LiNdSe2 (I41/amd), hydrogen interstitial (H_i) by r2SCAN+rVV10, against HSE06's band edges (remark: 4f levels left out) => depth ΔE of the deepest defect level from the closer of E_c and E_v 0.59 eV, donor ionization energy 0.59 eV, acceptor level of interstitial hydrogen above the valence-band maximum 1.62 eV